Simulation summary

Compound	Symmetry	Method	Result
Tm₄Ir₇Ge₆	Im3̄m, cubic	DFT (r2SCAN)	transport spin polarisation Pt (negative for minority spin) 0.00 %; lowest plasma frequency ωp along any direction 2.63 eV; ωp (maximum over directions) 2.63 eV; ρλ product 29.6 10⁻¹⁶ Ω m²; resistivity × electron MFP, best axis 29.6 10⁻¹⁶ Ω m²; resistivity–mean free path product along the least favorable axis 29.6 10⁻¹⁶ Ω m²
MgPd₂	Pnma, orthorhombic	DFT (r2SCAN)	calculated E_gap 0.00 eV